a single Fe adatom on bare MgO(100), unreacted with the surface | DFT-PBEsol (remark: the same calculation in r2SCAN+rVV10 missed its lab check) | binding energy against the free atom (positive if bound): 1.67 eV
cubic Ni3Si (space group Pm-3m), dissolved Zr, Δμi ≤ 0 and vacancy E_f ≥ 0 as the only bounds on the rich limits, no limits from other compounds | RPBE on r²SCAN geometries (remark: the same calculation in r2SCAN missed its lab check) | equilibrium activation energy of diffusion by Ni vacancies, from its most stable site (Ni-rich): 3.75 eV | equilibrium activation energy of diffusion by Ni vacancies, from its most stable site (Si-rich): 1.36 eV
a regular O atom (as a self-trapping site) near the interface of amorphous Al2O3 on amorphous InGaZn4O7, 5.6 Å into the amorphous InGaZn4O7 from interface 1, at a site bonded to 1 In + 2 Zn | HISS (remark: one site in one model; the glass itself may hold the carrier; the same calculation in HSE06 missed its lab check) | transition level above valence band of amorphous InGaZn4O7 (+1/0): 0.32 eV
a free-standing (0001) film of 6 cation layers cut from wurtzite (P63mc) AlN, 2×2 cell, with 1 × (F⁻ added on the positive face and H⁺ added on the negative face) per 33 Å² cell, faces named by its polarization as cut | one-shot HSE06 on r²SCAN+rVV10 orbitals and geometries (remark: not checked against measurements; the film left that phase as it relaxed, and what it became depends on the search; sensitive to the arrangement of H; the k-mesh can miss a band edge) | ionisation energy (polarization's positive face): 8.34 eV | ionisation energy (polarization's negative face): 4.51 eV | electron affinity (polarization's positive face): 5.06 eV | electron affinity (polarization's negative face): 1.24 eV | calculated band gap (counting any surface states): 3.28 eV
RuCp adsorbed on Al-terminated RuAl(100) precovered with 7.4 Al per nm², simulation cell of 1.07 nm² in the surface plane | rev-vdW-DF2 | shortest bond from adsorbate Ru to surface Al: 2.48 Å | longest Ru-C bond length within the adsorbate: 2.27 Å | C-C bond length within the adsorbate: 1.43 Å
formation of [CrO2(C2O4)(H2O)] and H2O from [CrO2(OH)2] and C2H2O4 in aqueous solution, ligand, in any protonation state: oxalate | ωB97M-V/SMD//B3LYP-D4 with no outer waters (remark: not checked against measurements, and ωB97M-V/SMD's mean absolute error on binding constants is 9.3 log units) | log10 of the equilibrium constant at 25 °C: -4.8 | standard Gibbs energy of reaction at 25 °C: 27.5 kJ/mol
inward diffusion of F at the Mo(100) surface, the most weakly bound atom of an adsorbed layer of 10.1 F atoms/nm² (8 per cell), with the others left on the surface, from its most stable site on the surface to that up to 2.15 Å deep | RPBE + harmonic transition-state theory on rescaled rev-vdW-DF2 geometries and vibrations (remark: not checked against measurements; a lower route may have been missed; the saddle leads to a state with another adatom moved) | log10 of the rate constant in s⁻¹ (200 °C): -33.3 | log10 of the rate constant in s⁻¹ (300 °C): -25.2 | log10 of the rate constant in s⁻¹ (400 °C): -19.6
4L GaS (AbbA/BccB/CbbC/BccB), sites labeled bottom to top, uppercase for anions and lowercase for cations | r²SCAN+rVV10 (remark: not checked against measurements) | valence band maximum relative to the vacuum above (at 0.07 of the way from Γ to K): -5.978 eV | share of the valence band maximum on layer 1 from the bottom: 14 % | share of the valence band maximum on layer 2 from the bottom: 37 % | share of the valence band maximum on layer 3 from the bottom: 36 % | share of the valence band maximum on layer 4 from the bottom: 13 % | conduction band minimum relative to the vacuum above (at M): -3.910 eV
aqueous Ge(SiH3)(OH)F-SiH3 + HF2⁻ reaction (Ge–Si cleavage, SiGe cluster model), 3 extra explicit H2O, [etchant] = 1 M, associative pathway | ωB97M-V/SMD//B3LYP-D4 (remark: this method missed its lab check; ωB97M-V's barriers for Ge and SiGe are far above those from measured etch rates) | Gibbs energy barrier at 25 °C (largest rise from the reactants or any minimum reached first): 143.4 kJ/mol | log10 of the Eyring rate per bond in s⁻¹ (25 °C, 1 mol/L of etchant): -12.3 | log10 of the second-order Eyring rate constant per bond in L mol⁻¹ s⁻¹ (25 °C, dilute limit): -12.3
an O vacancy in amorphous In2O3, 180-atom sample no. 1 | HISS (remark: a learned potential made the glass; not checked against measurements) | transition level below conduction band (+2/0, between each charge's most stable site): -0.50 eV
non-crystalline In-Zn oxide of metal composition In:Zn = 1:1, In atom (bonded to 6 O; 3.35 Å from the defect) at interstitial H (charge -1; as a hydroxyl; nearest metals Zn at 2.4 Å, Zn at 2.5 Å, Zn at 2.6 Å, Zn at 2.8 Å and In at 3.3 Å) | DFT-r2SCAN (remark: such values missed their lab check, which had only other elements; a learned potential made the glass; it may ionize in a larger cell; metals trap two of the electrons, and in HSE06 such forms are almost never as stable as charge +1) | quadrupole coupling C_Q of ¹¹⁵In: -179 MHz | field-gradient asymmetry η: 0.79
HF on Ir(100) | r²SCAN+rVV10//rev-vdW-DF2 (remark: the same calculation in rev-vdW-DF2 missed its lab check) | adsorption energy (negative if bound): -0.25 eV
orthorhombic TiSi2 (space group Fddd), vacancy-mediated migration of Rh, Rh substituting for Si with an Si vacancy as the initial state, lowest-energy solute-vacancy complex placing Rh on an Ti site, a < b < c setting | PBEsol on r²SCAN geometries (remark: not checked against measurements; the host rearranges differently round the pair and the lone vacancy) | solute-vacancy binding energy (positive if they attract): 1.29 eV
O vacancy decorated with 2 F atoms near the amorphous HfO2/amorphous InGaZnO4 interface, depth in a-HfO2 = 5.7 Å, relative to interface 1 | DFT-r2SCAN (remark: one site in one model; a lower structure may be missing; not checked against measurements) | passivation reaction energy (negative if exothermic) exchanging atoms with F2 molecules (Fermi level at mid-gap of amorphous InGaZnO4): -5.37 eV | passivation reaction energy (negative if exothermic) from 2 HF, releasing H2 (Fermi level at mid-gap of amorphous InGaZnO4): 0.26 eV
S adsorbed on clean Rh(100), coverage 10.5 nm⁻², reaction H2S(g) → S(surface) + H2(g), lateral cell area of 1.15 nm² | r²SCAN+rVV10 (remark: this method missed its lab check; a rebuilt layer, which a real surface needn't reach; its electronic state is in doubt; r2SCAN+rVV10's magnetism here may be an artefact) | mean reaction energy (from zero up to this coverage): -2.04 eV
reorganized form of the bare monoclinic ZrO2 (001) facet after HBr adsorption to a coverage of 8.4 nm⁻², lateral cell area of 1.07 nm² | r²SCAN+rVV10 (remark: a rebuilt layer, which a real surface needn't reach) | mean Bader charge (added H bonded to 1 O): 0.62 e | mean H-O bond length (added H bonded to 1 O): 0.981 Å
amorphous In-Ga-Zn oxide (In:Ga:Zn = 1:1:4), O atom (bonded to 1 In, 1 Ga and 2 Zn; 3.54 Å from the defect) at an O vacancy holding two H (charge +2; as one H on metal and a hydroxyl; the missing O was bonded to 2 In and 2 Zn; nearest metals In at 1.9 Å, Zn at 2.1 Å, Zn at 2.2 Å, Ga at 3.1 Å and In at 3.2 Å) | HSE06 on r²SCAN geometries (remark: such values missed their lab check; a learned potential made the glass) | quadrupole coupling C_Q of ¹⁷O: 2.07 MHz
GeSi3 (space group P-4m2), Bi on Si's site, an ordered alloy, on the 2g site with 2 Si + 2 Ge neighbours at a mean 2.38 Å | DD-RSH-CAM (remark: spin-orbit coupling matters here, and is left out; a less sure level; may be too deep; this method missed its lab check) | transition level below conduction band (+1/0): 0.14 eV
SrZrO3 perovskite (2 Gd_Sr + 1 Sr vacancy per 8 f.u.), lowest-energy configuration found, zero stress, space group Pm | r²SCAN+rVV10 (remark: not checked against measurements; 4f levels left out) | share of O in the valence band edge: 0.95 | share of Zr in the conduction band edge: 0.81 | share of O in the conduction band edge: 0.09 | share of Sr in the conduction band edge: 0.08
fluorinated monoclinic HfO2(-111), with 18.3 F per nm², C atom (in CH4, which has no bond to the surface; bonded to 4 H) of reacted AlHMe2 (split into CH3Al (on F) and CH4 (with no bond to the surface)), coverage 0.76 per nm² | HSE06 ΔSCF on r²SCAN+rVV10 geometries (remark: not checked against measurements; the surface is metastable, as it has a lower form; other products may be lower) | core-level C 1s binding-energy shift (relative to C bonded to 3 H and Al in gaseous AlHMe2): 1.11 eV
tetragonal HfO2:Sc,V (P42/nmc, 6.25% Sc and 6.25% V relative to all cations), fully relaxed, single Hf28Sc2V2O64 SQS | HSE06 on r²SCAN+rVV10 geometries (remark: not checked against measurements; the tetragonal cell is distorted, and is tetragonal only on average) | highest filled level relative to the polar Pca21 phase's (aligned at the anions): -0.12 eV | lowest empty level relative to the polar Pca21 phase's (aligned at the anions): 0.62 eV
β-Ga2O3 (space group C2/m), Sr on Ga's site, charge +1, spin 1, on the Ga site with 6 O at a mean 2.00 Å, about Cs symmetry, nucleus: Sr with 7 O at 2.25 to 2.87 Å, part of the defect, 2.39 Å from the atom with the most spin | DFT-HSE06 (remark: a lower, rearranged state exists) | quadrupole coupling eQVzz/h of ⁸⁷Sr: -82.9 MHz | field-gradient asymmetry η: 0.02 | net spin on the atom (in its Voronoi cell): 0.020 electrons | net s spin on the atom (in its PAW sphere): 0.003 electrons | net p spin on the atom (in its PAW sphere): 0.014 electrons | net d spin on the atom (in its PAW sphere): 0.009 electrons
W(CO)4 on W(110) | optB88-vdW//rev-vdW-DF2 (remark: the same calculation in rev-vdW-DF2 missed its lab check; a ligand is bound by another atom than usual) | formation energy (against W(s), CH4(g), H2O(g) and H2(g)): 3.30 eV
non-crystalline Ga-Zn oxide of metal composition Ga:Zn = 2:1, O atom (bonded to 2 Ga and 1 Zn at 1.84 to 2.04 Å), pristine, quenched model 4 | LAK on r²SCAN geometries (remark: such values missed their lab check; a learned potential made the glass) | quadrupole coupling C_Q of ¹⁷O: 4.73 MHz